GGA-PBEsol predicts that a nickel interstitial in rutile O2Sn (q = +2, spin state 2S = 2) has an on-site force constant of Ni along the softest direction of 6.9 eV/Å², a Ni self-force constant in the principal direction of intermediate stiffness of 12.4 eV/Å² and a maximum principal value of the onsite force-constant tensor Φii of the nickel atom of 30.5 eV/Å².